CoPdGe₄ (R-3m, No. 166); DFT (r2SCAN); reflectance (450 nm): 51 %; reflectance (550 nm): 49 %; reflectance (633 nm): 55 %; reflectance (650 nm): 57 %
LaTiIr₂Ga (I-4m2, No. 119); DFT (r2SCAN); reflectance (450 nm): 52 %; reflectance (550 nm): 53 %; reflectance (633 nm): 46 %; reflectance (650 nm): 44 %
MgZrInGa (Pmmm); DFT (r2SCAN); reflectance (450 nm): 57 %; reflectance (550 nm): 55 %; reflectance (633 nm): 54 %; reflectance (650 nm): 54 %
Rh₂TiGe (I4/mmm, No. 139); DFT (r2SCAN); reflectance (450 nm): 56 %; reflectance (550 nm): 52 %; reflectance (633 nm): 53 %; reflectance (650 nm): 52 %
YAgAl3 (I4mm); DFT (r2SCAN); reflectance (450 nm): 57 %; reflectance (550 nm): 57 %; reflectance (633 nm): 59 %; reflectance (650 nm): 59 %
Ir₂Ga₂Si (P-3m1, No. 164); DFT (r2SCAN); reflectance (450 nm): 45 %; reflectance (550 nm): 34 %; reflectance (633 nm): 40 %; reflectance (650 nm): 42 %
Mg₅Bi (R32, No. 155); DFT (r2SCAN); reflectance (450 nm): 82 %; reflectance (550 nm): 83 %; reflectance (633 nm): 83 %; reflectance (650 nm): 83 %
LaCo2B2 (I4/mmm); DFT (r2SCAN); reflectance (450 nm): 42 %; reflectance (550 nm): 48 %; reflectance (633 nm): 50 %; reflectance (650 nm): 51 %
MgZrIrPt (I-4m2, No. 119); DFT (r2SCAN); reflectance (450 nm): 45 %; reflectance (550 nm): 48 %; reflectance (633 nm): 59 %; reflectance (650 nm): 61 %
Pd₆Cu₃Ag₂ (R-3m, No. 166); DFT (r2SCAN); reflectance (450 nm): 57 %; reflectance (550 nm): 61 %; reflectance (633 nm): 65 %; reflectance (650 nm): 66 %
SmMn₂Si₂ (I4/mmm, No. 139); DFT (r2SCAN); reflectance (450 nm): 47 %; reflectance (550 nm): 50 %; reflectance (633 nm): 45 %; reflectance (650 nm): 45 %
BaRhPtGe2 (I-4m2); DFT (r2SCAN); reflectance (450 nm): 36 %; reflectance (550 nm): 48 %; reflectance (633 nm): 52 %; reflectance (650 nm): 53 %
La₅RhGa₂ (Pbam, No. 55); DFT (r2SCAN); reflectance (450 nm): 53 %; reflectance (550 nm): 57 %; reflectance (633 nm): 57 %; reflectance (650 nm): 57 %
Y₂NiTe (Cmcm, No. 63); DFT (r2SCAN); reflectance (450 nm): 33 %; reflectance (550 nm): 38 %; reflectance (633 nm): 38 %; reflectance (650 nm): 38 %
Ba₂Au₃Si (Pmm2, No. 25); DFT (r2SCAN); reflectance (450 nm): 41 %; reflectance (550 nm): 48 %; reflectance (633 nm): 54 %; reflectance (650 nm): 54 %
Ti2Ir2In (P4/mbm); DFT (r2SCAN); reflectance (450 nm): 55 %; reflectance (550 nm): 58 %; reflectance (633 nm): 57 %; reflectance (650 nm): 56 %
Pd₃B (Imm2, No. 44); DFT (r2SCAN); reflectance (450 nm): 51 %; reflectance (550 nm): 57 %; reflectance (633 nm): 64 %; reflectance (650 nm): 64 %
MnRh₅Ir₂ (I4/mmm, No. 139); DFT (r2SCAN); reflectance (450 nm): 71 %; reflectance (550 nm): 76 %; reflectance (633 nm): 76 %; reflectance (650 nm): 76 %
TiAu₄ (Immm, No. 71); DFT (r2SCAN); reflectance (450 nm): 50 %; reflectance (550 nm): 53 %; reflectance (633 nm): 53 %; reflectance (650 nm): 53 %
Y₂NiIrGa₄ (Amm2, No. 38); DFT (r2SCAN); reflectance (450 nm): 46 %; reflectance (550 nm): 54 %; reflectance (633 nm): 54 %; reflectance (650 nm): 53 %
CaLa₄Y₃Te₈ (R-3m, No. 166); r²SCAN+rVV10; reflectance (450 nm): 14 %; reflectance (550 nm): 14 %; reflectance (633 nm): 29 %; reflectance (650 nm): 31 %
Mg4Cu5Zn (P4/mmm); DFT (r2SCAN); reflectance (450 nm): 76 %; reflectance (550 nm): 72 %; reflectance (633 nm): 73 %; reflectance (650 nm): 71 %
Sr₂PdPt₄As₃ (P-4m2, No. 115); DFT (r2SCAN); reflectance (450 nm): 48 %; reflectance (550 nm): 49 %; reflectance (633 nm): 45 %; reflectance (650 nm): 44 %
Cu₄Au₃Ga₂ (C2/m, No. 12); DFT (r2SCAN); reflectance (450 nm): 54 %; reflectance (550 nm): 63 %; reflectance (633 nm): 74 %; reflectance (650 nm): 75 %
La₂IrPdP₂O₂ (P-4m2, No. 115); DFT (r2SCAN); reflectance (450 nm): 31 %; reflectance (550 nm): 30 %; reflectance (633 nm): 20 %; reflectance (650 nm): 17 %
Ni₂RuZnN (P4/mmm, No. 123); DFT (r2SCAN); reflectance (450 nm): 40 %; reflectance (550 nm): 48 %; reflectance (633 nm): 52 %; reflectance (650 nm): 52 %
LaGa₂Al (Ama2, No. 40); DFT (r2SCAN); reflectance (450 nm): 60 %; reflectance (550 nm): 62 %; reflectance (633 nm): 67 %; reflectance (650 nm): 66 %
Sc₃PdSe (Cmcm, No. 63); DFT (r2SCAN); reflectance (450 nm): 33 %; reflectance (550 nm): 34 %; reflectance (633 nm): 44 %; reflectance (650 nm): 47 %
HfRuIrIn (F-43m, No. 216); DFT (r2SCAN); reflectance (450 nm): 42 %; reflectance (550 nm): 47 %; reflectance (633 nm): 55 %; reflectance (650 nm): 55 %
YIr2Ge2 (I4/mmm); DFT (r2SCAN); reflectance (450 nm): 44 %; reflectance (550 nm): 43 %; reflectance (633 nm): 48 %; reflectance (650 nm): 49 %
Zr₂CoH₅ (P4/ncc, No. 130); DFT (r2SCAN); reflectance (450 nm): 45 %; reflectance (550 nm): 51 %; reflectance (633 nm): 48 %; reflectance (650 nm): 48 %
AgIn₅ (P4/mmm, No. 123); DFT (r2SCAN); reflectance (450 nm): 89 %; reflectance (550 nm): 89 %; reflectance (633 nm): 89 %; reflectance (650 nm): 89 %